First-principles data

PET-OMat-S (machine-learned potential) gives Ba5S6Sn (space group C2/m, monoclinic) (biaxial ε_∥ = -3%, (100) plane) an E_strained − E_unstrained of 13.09 meV atom⁻¹ and a mean in-plane stress σ_∥ (positive = tensile) of -2.231 GPa.
DFT-r2SCAN predicts that In3O7V (space group R3m, rhombohedral) (biaxial ε_∥ = -2%, (0001) plane) has an E_strained − E_unstrained of 3.034 meV atom⁻¹ and a mean in-plane stress σ_∥ (positive = tensile) of -1.399 GPa.
DFT-PBEsol gives scandium sesquiselenide (space group Fddd, orthorhombic) (-1.5% [001] uniaxial strain) an E_strained − E_unstrained of 1.646 meV atom⁻¹ and a uniaxial tensile stress (negative in compression) of -1.424 GPa.
DFT-PBEsol predicts that RhCu2Al4 (space group Cmmm) (-2% biaxial strain in the (001) plane) (remark: doubtful) has an E_strained − E_unstrained of 10.21 meV atom⁻¹.
SCAN+rVV10 gives D03-ordered triiron aluminide ((111)-plane biaxial strain: +2%, cell clamped out of plane) (remark: doubtful) an E_strained − E_unstrained of 12.89 meV atom⁻¹ and a mean in-plane stress σ_∥ (positive = tensile) of 7.388 GPa.
DFT-PBEsol predicts that vanadium monotelluride (space group Cmcm, orthorhombic) (+2.4% [100] uniaxial strain) has an E_strained − E_unstrained of 4.002 meV atom⁻¹ and a uniaxial tensile stress (negative in compression) of 2.673 GPa.
DFT-PBEsol gives BaGe7P12 (space group R-3, rhombohedral) ((0001)-plane biaxial strain: +2%, cell clamped out of plane) an E_strained − E_unstrained of 6.109 meV atom⁻¹ and a mean in-plane stress σ_∥ (positive = tensile) of 2.292 GPa.
PET-OMat-S (machine-learned potential) predicts that GaLaNPt (space group P4/nmm, tetragonal) (+2.4% [100] uniaxial strain) has an E_strained − E_unstrained of 2.573 meV atom⁻¹ and a uniaxial tensile stress (negative in compression) of 2.088 GPa.
rev-vdW-DF2 predicts that S4Se2Sn2Zr (space group C2/m, monoclinic) ((001)-plane biaxial strain: +3%, cell clamped out of plane) has an E_strained − E_unstrained of 16.79 meV atom⁻¹ and a mean in-plane stress σ_∥ (positive = tensile) of 3.573 GPa.
MACE-MPA-0 (machine-learned potential) gives CaCuO2 (space group P4/mmm, tetragonal) (+1.8% [001]/[100] shear strain) an E_strained − E_unstrained of 0.498 meV atom⁻¹ and a σ_shear of 0.732 GPa.
DFT-PBEsol predicts that GaAl3As4 (space group R3m) (-3% biaxial strain in the (0001) plane, other dimensions held) has an E_strained − E_unstrained of 24.75 meV atom⁻¹ and a mean in-plane stress σ_∥ (positive = tensile) of -6.092 GPa.
PET-OMat-S (machine-learned potential) predicts that AuBi4CuIn2 (space group P3m1, trigonal) (biaxial ε_∥ = -0.5%, (0001) plane) has an E_strained − E_unstrained of 0.198 meV atom⁻¹ and a mean in-plane stress σ_∥ (positive = tensile) of -0.215 GPa.
PET-OMat-S (machine-learned potential) predicts that As3NaZn4 (space group R-3m, rhombohedral) (-0.8% [11-20] uniaxial strain) has an E_strained − E_unstrained of 0.280 meV atom⁻¹ and a uniaxial tensile stress (negative in compression) of -0.564 GPa.
PET-OMAD-S (machine-learned potential) predicts that caesium hydride (space group Pm-3m, cubic) (biaxial ε_∥ = +2%, (111) plane) has an E_strained − E_unstrained of 1.446 meV atom⁻¹ and a mean in-plane stress σ_∥ (positive = tensile) of 0.437 GPa.
DFT-r2SCAN predicts that CuInTe2 (space group Pmn21) (+3% biaxial strain in the (001) plane) has an E_strained − E_unstrained of 8.980 meV atom⁻¹ and a mean in-plane stress σ_∥ (positive = tensile) of 1.517 GPa.
PET-OMAD-S (machine-learned potential) gives Hf2Mn2Si4VZr (space group Cm, monoclinic) (+2.4% strain along the [010] axis, no transverse cell relaxation) an E_strained − E_unstrained of 6.806 meV atom⁻¹ and a uniaxial tensile stress (negative in compression) of 5.962 GPa.
DFT-PBEsol gives Fe2S2SeTe (space group Pm, monoclinic) ((100)-plane biaxial strain: +3%, cell clamped out of plane) an E_strained − E_unstrained of 26.60 meV atom⁻¹, a mean in-plane stress σ_∥ (positive = tensile) of 8.589 GPa and a DOS within ~0.2 eV of E_F of 0.348 states/eV per atom.
EAM (force field) gives Fe2Ni3Pd3 (space group Pm, monoclinic) (biaxial ε_∥ = -0.75%, (001) plane) an E_strained − E_unstrained of 0.940 meV atom⁻¹ and a mean in-plane stress σ_∥ (positive = tensile) of -1.137 GPa.
MACE-MPA-0+D3(BJ) (machine-learned potential) gives Au2CaGeS2Se2 (space group C2, monoclinic) (biaxial ε_∥ = +2.4%, (100) plane) an E_strained − E_unstrained of 2.237 meV atom⁻¹ and a mean in-plane stress σ_∥ (positive = tensile) of 0.560 GPa.
PET-OMat-S (machine-learned potential) predicts that corundum-type divanadium trioxide (+1.12% [0001]/[11-20] shear strain) has an E_strained − E_unstrained of 0.342 meV atom⁻¹ and a σ_shear of 0.871 GPa.
r2SCAN+D3(BJ) gives C3H5N3O8 (space group Cmc2_1, orthorhombic) (biaxial ε_∥ = -0.5%, (001) plane) an E_strained − E_unstrained of 0.056 meV atom⁻¹ and a mean in-plane stress σ_∥ (positive = tensile) of -0.194 GPa.
GFN1-xTB (tight binding) gives Ag7Ge (space group Fm-3m, cubic) (biaxial ε_∥ = -0.5%, (001) plane) an E_strained − E_unstrained of 0.071 meV atom⁻¹ and a mean in-plane stress σ_∥ (positive = tensile) of -0.218 GPa.
TPSSh predicts that tellurium (space group P3_121, trigonal) (+1.2% [0001] uniaxial strain) has an E_strained − E_unstrained of 0.641 meV atom⁻¹ and a uniaxial tensile stress (negative in compression) of 0.469 GPa.
PET-OMat-S+D3(BJ) (machine-learned potential) gives A-type yttrium sesquioxide (-3% [11-20] uniaxial strain) an E_strained − E_unstrained of 2.588 meV atom⁻¹ and a uniaxial tensile stress (negative in compression) of -1.963 GPa.